DFT results

Crystal & Symmetry & Functional & Shear modulus [GPa] & Young's modulus [GPa] \\
\hline
L12 TaRh3 & Pm-3m & DFT (r2SCAN) & 165 & 416 \\